Computed values

crystal  symmetry  functional  V/N [Å³/atom]
orthorhombic ZrS₂ (zirconium(IV) sulfide)  Pnma, #62  DFT-PBEsol  17.4
PtNiGeSi  Pmm2  PET-OMat-S (machine-learned potential)  14.2